Calculated properties

Q: What does r2SCAN ΔSCF give for the S_O defect in baddeleyite-type hafnium oxide (charge +4, on the O site with 3 Hf at 2.04 to 2.14 Å, atom: Hf with 6 O at 2.02 to 2.26 Å and 1 S at 2.51 Å, 2.4 Å from the defect) (remark: such values missed their lab check, which had only other elements; metastable, as the same atoms form a lower defect; the frozen core may make Hf's shifts 10 to 20% too large)?
A: The core-level Hf 4f binding-energy shift (relative to the perfect crystal) is 0.72 eV, the initial-state part of the Hf 4f shift (relative to the perfect crystal) is 0.84 eV and the final-state (screening) part of the Hf 4f shift (relative to the perfect crystal) is -0.12 eV.

Task: estimate the PBEsol ΔSCF on HSE06 geometries result for a Hf atom (bonded to 6 O at 2.04 to 2.17 Å; 2.2 Å from the defect's centre; 6.2 Å into the monoclinic HfO2 from the other interface) at an O vacancy (charge +1; spin moment 1 μB; 5.9 Å into the monoclinic HfO2 from the interface) in a stack of monoclinic HfO₂(001) slab supported on non-crystalline SiO₂ (remark: atoms' shifts narrowly missed their lab check; one small model of the interface; the mean of any spin-split line; includes a move of the unpaired electrons, which photoemission may not show; the frozen core made Hf's shifts 21% too large in test molecules).
Answer: core-level Hf 4f binding-energy shift (relative to the same atom without the defect) 0.07 eV